Computed values

HSE06 predicts that a pair made of a Si-for-Al substitution and an O-for-N substitution in wurtzite AlN [P6_3mc] (charge +1, spin 1/2, about Cs symmetry, nucleus: Al with 4 N at 1.88 to 1.91 Å, 2.99 Å from the atom with the most spin, mean of 2 alike) (remark: this charge is never the stable one; the isotropic part lacks core polarization) has an aluminum-27 A-tensor principal value closest to zero of 4.12 MHz, an intermediate-magnitude principal value of the ²⁷Al hyperfine tensor of 4.79 MHz and a largest-magnitude principal component of A(²⁷Al) of 7.85 MHz.
HSE06 gives a pair made of a Zn-for-Al substitution and a Ge-for-Al substitution in α-Al2O3 (charge -1, spin 1/2, about C3 symmetry, nucleus: Al with 6 O at 1.83 to 2.00 Å, 3.46 Å from the atom with the most spin, mean of 3 alike) (remark: this charge is never the stable one; the isotropic part lacks core polarization) an aluminum-27 A-tensor principal value closest to zero of 6.28 MHz, an intermediate-magnitude principal value of the ²⁷Al hyperfine tensor of 6.72 MHz and a largest-magnitude principal component of A(²⁷Al) of 8.32 MHz.